Benchmark for TlInAs2O7 (P-1)

Density: calculated: DFT-r2SCAN 5.61 g/cm³ | measured: 5.66 g/cm³ (triclinic, single crystal, calculated from X-ray cell)